First-principles data

Sn on Si's site near the interface of SiO2 on Si0.75Ge0.25(001) strained to Si, 1.1 Å into the amorphous SiO2 from interface 1, at a site bonded to 4 O by HISS (remark: one site in one model; one charge is only metastable; the same calculation in HSE06 missed its lab check) -> energy of the 0/-1 transition level relative to the valence-band edge of Si₀.₇₅Ge₀.₂₅ 2.15 eV, energy of the 0/-2 transition level relative to the valence-band edge of Si₀.₇₅Ge₀.₂₅ 1.58 eV